Simulation summary

- threefold vacancy beside Mg in polar HfO2 at Δμ(O) = −4.5 eV: VASP (HSE06 single points, Freysoldt) first-electron trap depth 1.66 eV, E_opt of the first trapped electron 2.83 eV, effective correlation energy U 0.430 eV, E_bind 1.75 eV
- threefold vacancy beside Nb and La in ZrO2 at Δμ(O) = −1 eV: our DFT code (r2SCAN, Freysoldt) first-electron trap depth 1.40 eV, effective correlation energy U 0.311 eV, E_bind 1.23 eV